Computed values

* monoclinic Ca9 Cd1 O10 (C2/m): G0W0@r2SCAN, before the exciton theoretical fundamental gap from G0W0 without electron–hole interaction 5.71 eV
* AlSi2B4O5N4(OH) (P-1): G0W0@r2SCAN, before the exciton theoretical fundamental gap from G0W0 without electron–hole interaction 6.28 eV